Simulation summary

Within PET-OMat-S (machine-learned potential), NaLiAg2Se2 [P4mm] (remark: without LO-TO splitting) is found to have a highest phonon wavenumber at q = 0 (without LO–TO splitting) of 197 cm⁻¹. LaIrP [I41md] was studied in PET-OMAD-S (machine-learned potential) (remark: without LO-TO splitting), where its highest phonon wavenumber at q = 0 (without LO–TO splitting) equals 337 cm⁻¹. L10 AuCu (under biaxial strain of +2% in the (001) plane) was studied in GGA-PBE (remark: without LO-TO splitting), where its highest phonon wavenumber at q = 0 (without LO–TO splitting) equals 181 cm⁻¹. Within PET-OMat-S (machine-learned potential), InAlNSb [P3m1] (+2% strain along the [0001] axis, no transverse cell relaxation) (remark: without LO-TO splitting) is found to have a highest phonon wavenumber at q = 0 (without LO–TO splitting) of 625 cm⁻¹. Within GGA-PBE, Heusler MnRh2Ge [Fm-3m] (remark: without LO-TO splitting) is found to have a highest phonon wavenumber at q = 0 (without LO–TO splitting) of 235 cm⁻¹. Within PET-OMat-S (machine-learned potential), NbFeSb half-Heusler ([001], [110] shear strain component = +4.5%) (remark: without LO-TO splitting) is found to have a highest phonon wavenumber at q = 0 (without LO–TO splitting) of 278 cm⁻¹. Within PET-OMat-S+D3(BJ) (machine-learned potential), MgZn3O4 [I-42m] (-1.5% biaxial strain in the (100) plane) (remark: without LO-TO splitting) is found to have a highest phonon wavenumber at q = 0 (without LO–TO splitting) of 546 cm⁻¹. Within MACE-MPA-0 (machine-learned potential), RuAl5 [Amm2] (remark: without LO-TO splitting) is found to have a highest phonon wavenumber at q = 0 (without LO–TO splitting) of 328 cm⁻¹.